Calculated properties

According to DFT (LDA), Sn3ZrTe5Se3 in P1, no. 1 has a computed bandgap energy of 0.00 eV. According to DFT (r2SCAN), ZnCd2Mg2S5 in Cm, no. 8 has a computed bandgap energy of 2.53 eV.